Computed values

1. MgHfMoO$_6$ [P4$_2$nm, no. 102]: r²SCAN avg. Bader charge (Mg) 1.77 e, avg. Bader charge (Hf) 2.74 e, avg. Bader charge (Mo) 2.94 e, avg. Bader charge (O) -1.24 e